Computed values

Hf6Si2P (P-62m); PBEsol; bulk modulus B 154 GPa
tetragonal MgSc4Ag5 (P4/mmm, no. 123); PET-OMat-S (machine-learned potential); bulk modulus B 72 GPa
rhombohedral Sc3Rh4Cu (R-3m, no. 166); PET-OMat-S (machine-learned potential); bulk modulus B 139 GPa
monoclinic Pd2Zn3Al2 (C2/m, no. 12); PET-OMat-S (machine-learned potential); bulk modulus B 116 GPa